| Crystal | Space group | Functional | Calculated energy band gap [eV] |
|---|---|---|---|
| RbBaTaS₄ | Pnma, no. 62 | hybrid DFT (HSE06) | 3.43 |